First-principles data

* (110) Cr1 Nb1 Ru1 Ta1 surface in P4mm, 10.9-Å-thick slab: WC (remark: doubtful: it includes the strain energy of another functional's geometry) surface energy 3.0 J m⁻²
* B20 RuSi, Ir substituting for Ru, doped with 6.25% iridium: r²SCAN calculated energy gap between occupied and unoccupied states 0.000 eV
* Al1 Li1 S2 in R3m: r²SCAN average volume per atom 17 Å3/atom
* Ag1 Au1 Cs2 P2 Rb2 in C2: DD-RSH-CAM calculated band gap 2.0 eV
* (100) Al1 Ba1 Mg1 Pt2 surface in I-4m2, 4.3-Å-thick slab: HSE06 (remark: doubtful: it includes the strain energy of another functional's geometry) surface energy 0.8 J m⁻²
* Al5 As6 Ga1 in P-4m2: mBJ photon energy at which the absorption coefficient reaches 10 μm⁻¹ 3.223 eV, R at 589 nm 26.73 %, refractive index n (λ = 589 nm) 3.141, k (589 nm) 0.000, refractive index n (λ = 193 nm) 1.362, k (193 nm) 2.749
* Au1 Sb1 Se3 Sr1 in P21/m: LDA average DOS within approximately ±0.4 eV of the Fermi level 0.101 states/eV per atom
* Pd1 Pt4 Ti5 in P4/mmm: PET-OMat-S (machine-learned potential) (remark: without LO-TO splitting) highest phonon wavenumber at q = 0 (without LO–TO splitting) 273 cm⁻¹
* As1 Cu2 O4 in I41/amd, neutral native O interstitial, vs. pure elements, 28 atoms/cell: PBEsol E_form 0.9 eV
* Se5 Te1 in C2: HSE06@PBE calculated E_g^dir 0.794 eV
* SrMg2I6 in C2/m, sheet, 1 layer: HSE06+D3 cleaving energy 0.1 J m⁻²
* B6 Co21 Mn2 in Fm-3m, Ni substituting for Co (3-fold site), substituted fraction x = 1/21: HSE06 maximum spin magnetic moment on a single atom 3.983 Bohr magnetons
* Hf1 S3 Se1 Zr1 in Cm: r2SCAN+D3(BJ) unit cell dimension a 24.67 Å, b lattice parameter 3.674 Å, c 6.362 Å, calculated density 5.302 g/cm³, mean NN distance 2.559 Å, cell angle beta (conventional cell) 104.9 deg
* C2 Hf1 Si1 in P63mc: PBEsol calculated largest spacing between adjacent energy levels near the Fermi level 0.899 eV, calculated energy gap between occupied and unoccupied states 0.899 eV
* (001) As1 Ru1 Te1 surface in P21/c, 14.7-Å-thick slab: r²SCAN surface energy 1.1 J m⁻²
* Cd7 Hg1 Se7 Te1 in P3m1, Ga substituting for Cd (site 4 of 7), doped with 4.76% gallium: r²SCAN calculated energy gap between occupied and unoccupied states 0.000 eV
* Fe1 La2 Li1 O6 in R-3, Bi substituting for Li, substituted fraction x = 1/4: vdW-DF (remark: not the ground state) total spin magnetic moment of the cell 14 Bohr magnetons, maximum spin magnetic moment on a single atom 3.052 Bohr magnetons
* H4 Pd1 Rb2 in I4/mmm: HISS G_VRH 6.80 GPa, VRH Young's modulus 17.58 GPa, elastic stiffness coefficient c11 22.44 GPa, elastic stiffness coefficient c12 9.15 GPa, elastic stiffness coefficient c13 9.14 GPa, elastic stiffness coefficient c33 28.96 GPa
* Ag1 F6 Fr2 Ga1 in Fm-3m: HSE06 calculated largest spacing between adjacent energy levels near the Fermi level 4.793 eV, calculated energy gap between occupied and unoccupied states 4.793 eV
* (100) P3 Pd4 Sr2 surface in I-4m2, 4.2-Å-thick slab: PET-OMat-S (machine-learned potential) surface energy 0.9 J m⁻²
* (110) N2 S2 Sr5 surface in C2/m, 13.4-Å-thick slab: r²SCAN surface energy 0.7 J m⁻²
* Au1 Hf4 Pt3 in Pm, Ni substituting for Au, substituted fraction x = 1/4: PBEsol energy of substitution 0.1 eV
* Ag1 Ga1 P2 Se6 in P-31c, freestanding sheet, layer count 2: LDA electron affinity χ 4.9 eV
* (100) Co1 Fe1 Ga1 surface in I4mm, 5.7-Å-thick slab: r²SCAN surface energy 1.9 J m⁻²